Calculated properties

1. gaseous LaCl2(OEt), name: dichloro(ethoxo)lanthanum: binary-encounter-Bethe (BEB) theory on Hartree-Fock orbitals with an ωB97M-V threshold (remark: not checked against measurements) electron collisional ionisation rate coefficient in a Maxwellian plasma with kT_e = 2 eV 3.6e-16 m³/s, electron collisional ionisation rate coefficient in a Maxwellian plasma with kT_e = 3 eV 3.3e-15 m³/s, electron collisional ionisation rate coefficient in a Maxwellian plasma with kT_e = 5 eV 2.3e-14 m³/s, electron collisional ionisation rate coefficient in a Maxwellian plasma with kT_e = 10 eV 1.2e-13 m³/s
2. gaseous GaMeI, name: iodo(methyl)gallium: binary-encounter-Bethe (BEB) theory on G0W0 levels//ωB97X-D3(BJ) (remark: not checked against measurements) electron collisional ionisation rate coefficient in a Maxwellian plasma with kT_e = 2 eV 8.2e-16 m³/s, electron collisional ionisation rate coefficient in a Maxwellian plasma with kT_e = 3 eV 5.2e-15 m³/s, electron collisional ionisation rate coefficient in a Maxwellian plasma with kT_e = 5 eV 2.6e-14 m³/s, electron collisional ionisation rate coefficient in a Maxwellian plasma with kT_e = 10 eV 1.1e-13 m³/s
3. gaseous Ru(CO)(tBu-dad), name: carbonyl(1,4-di-tert-butyl-1,4-diazabutadiene)ruthenium: binary-encounter-Bethe (BEB) theory on G0W0 levels//ωB97X-D3(BJ) (remark: not checked against measurements; a ground state's spin is unsure) electron collisional ionisation rate coefficient in a Maxwellian plasma with kT_e = 2 eV 2.9e-15 m³/s, electron collisional ionisation rate coefficient in a Maxwellian plasma with kT_e = 3 eV 1.5e-14 m³/s, electron collisional ionisation rate coefficient in a Maxwellian plasma with kT_e = 5 eV 7.4e-14 m³/s, electron collisional ionisation rate coefficient in a Maxwellian plasma with kT_e = 10 eV 3.3e-13 m³/s
4. gaseous Ru(PF3)5, name: pentakis(trifluorophosphine)ruthenium: binary-encounter-Bethe (BEB) theory on Hartree-Fock orbitals with an ωB97M-V threshold (remark: not checked against measurements) electron collisional ionisation rate coefficient in a Maxwellian plasma with kT_e = 2 eV 3.7e-16 m³/s, electron collisional ionisation rate coefficient in a Maxwellian plasma with kT_e = 3 eV 2.7e-15 m³/s, electron collisional ionisation rate coefficient in a Maxwellian plasma with kT_e = 5 eV 1.8e-14 m³/s, electron collisional ionisation rate coefficient in a Maxwellian plasma with kT_e = 10 eV 1.2e-13 m³/s
5. gaseous HfO2, name: hafnium dioxide: binary-encounter-Bethe (BEB) theory on G0W0 levels//ωB97X-D3(BJ) (remark: not checked against measurements) electron collisional ionisation rate coefficient in a Maxwellian plasma with kT_e = 2 eV 4.2e-16 m³/s, electron collisional ionisation rate coefficient in a Maxwellian plasma with kT_e = 3 eV 3e-15 m³/s, electron collisional ionisation rate coefficient in a Maxwellian plasma with kT_e = 5 eV 1.7e-14 m³/s, electron collisional ionisation rate coefficient in a Maxwellian plasma with kT_e = 10 eV 7.4e-14 m³/s
6. gaseous SiHBr, name: bromosilylene: binary-encounter-Bethe (BEB) theory on G0W0 levels//ωB97X-D3(BJ) (remark: not checked against measurements) electron collisional ionisation rate coefficient in a Maxwellian plasma with kT_e = 2 eV 3.9e-16 m³/s, electron collisional ionisation rate coefficient in a Maxwellian plasma with kT_e = 3 eV 2.9e-15 m³/s, electron collisional ionisation rate coefficient in a Maxwellian plasma with kT_e = 5 eV 1.7e-14 m³/s, electron collisional ionisation rate coefficient in a Maxwellian plasma with kT_e = 10 eV 7.5e-14 m³/s
7. gaseous ScF, name: scandium monofluoride: binary-encounter-Bethe (BEB) theory on Hartree-Fock orbitals with an ωB97M-V threshold (remark: not checked against measurements; its ionization threshold is unsure; spin-contaminated) electron collisional ionisation rate coefficient in a Maxwellian plasma with kT_e = 2 eV 1.8e-15 m³/s, electron collisional ionisation rate coefficient in a Maxwellian plasma with kT_e = 3 eV 7.1e-15 m³/s, electron collisional ionisation rate coefficient in a Maxwellian plasma with kT_e = 5 eV 2.4e-14 m³/s, electron collisional ionisation rate coefficient in a Maxwellian plasma with kT_e = 10 eV 7e-14 m³/s
8. gaseous TaCl4, name: tantalum tetrachloride: binary-encounter-Bethe (BEB) theory on G0W0 levels//ωB97X-D3(BJ) (remark: not checked against measurements) electron collisional ionisation rate coefficient in a Maxwellian plasma with kT_e = 2 eV 4.9e-16 m³/s, electron collisional ionisation rate coefficient in a Maxwellian plasma with kT_e = 3 eV 3.8e-15 m³/s, electron collisional ionisation rate coefficient in a Maxwellian plasma with kT_e = 5 eV 2.5e-14 m³/s, electron collisional ionisation rate coefficient in a Maxwellian plasma with kT_e = 10 eV 1.3e-13 m³/s